Simulation summary

At the HISS level, Al on Si's site near the interface of Si3N4 on the polar faces of Al0.25Ga0.75N (1.7 Å into the amorphous Si3N4 from interface 1, the metal face, (0001), of Al0.25Ga0.75N against Si3N4, at a site bonded to 4 N) (remark: one site in one model; the glass itself may hold the carrier; involves a charge at which the stack's own anions bond to each other; the same calculation in HSE06 missed its lab check) shows a +1/0 trap level above the Al0.25Ga0.75N valence band edge of 0.87 eV. According to DFT-HSE06, substitutional Ga on the Al site near the interface of Al2O3 on Al0.25Ga0.75N(0001) (amorphous Al2O3 on Al0.25Ga0.75N(0001) (Ga face), interface no. 1, 4.8 Å from the interface into the Al2O3, site with 4 O nearest neighbours) (remark: one site in one model; one charge is only metastable; the glass itself may hold the carrier; this method missed its lab check) has a 0/-1 trap level above the Al0.25Ga0.75N valence band edge of 4.19 eV, a (0/-1) charge transition level below the CBM of Al0.25Ga0.75N of -0.47 eV, an ε(0/-1) − E_VBM, a-Al2O3 of 4.79 eV, a trap depth below the conduction band of amorphous Al2O3, 0/-1 transition of 0.64 eV, a 0/-2 trap level above the Al0.25Ga0.75N valence band edge of 3.79 eV and a (0/-2) charge transition level below the CBM of Al0.25Ga0.75N of -0.08 eV. According to HISS, an O vacancy near the interface of SiO2 on the polar faces of Al0.25Ga0.75N (5.8 Å into the amorphous SiO2 from interface 2, the N face, (000-1), of Al0.25Ga0.75N against SiO2, at a site bonded to 2 Si) (remark: one site in one model; a metastable level in HSE06; a nearby site is lower; a lower state of another sort isn't counted; not converged with the cell's size; the same calculation in HSE06 missed its lab check) has a +2/+1 trap level above the Al0.25Ga0.75N valence band edge of 1.84 eV.